Calculated properties

Q: What does optB88-vdW//r2SCAN+rVV10 give for MoOCl4 adsorbed on a full inhibitor layer of acetylacetone (enol) (bound by Hacac → C5H7O2* + ½ H2; 2.7 per nm²), less one molecule per cell, on pristine W(110) (1.48 nm² supercell) (remark: not checked against measurements)?
A: The E_ads of the molecule (negative = bound) is -5.43 eV.

Task: estimate the optB88-vdW//r2SCAN+rVV10 result for RuO4 adsorbed on a full inhibitor layer of benzotriazole (bound by benzotriazole → C6H4N3* + ½ H2; 5.0 per nm²) on bare TiN(100) (1.78 nm² cell) (remark: not checked against measurements; it binds more strongly between the inhibitors; the adsorbed precursor is ionized, so this holds only at about one per cell).
Answer: E_ads of the molecule (negative = bound) -0.82 eV